First-principles data

low-cristobalite SiO2(101) (single-silanol coverage: 4.9 nm⁻²), band of the bend of OH bonded to Si (mixed with the Si-O stretch of OH bonded to Si; motion of the slab's own bonds; the lower in wavenumber of 2 such; one mode per cell) at the reacting site after the step Y-O-H* + HfCl4 → Y-O-HfCl3* + HCl (earlier: YCp3 binds at O-H and loses Cp as CpH, then H2O replaces the grafted group's Cp with OH, releasing CpH (twice)), cell area 1.6 nm²
functional: r²SCAN+rVV10
remark: such values missed their lab check in r2SCAN+rVV10; one OH had gained or lost an atom beforehand, which the equation doesn't show; the product may have lower forms; less sure, as it couples to atoms that were held
harmonic normal-mode frequency: 866 1/cm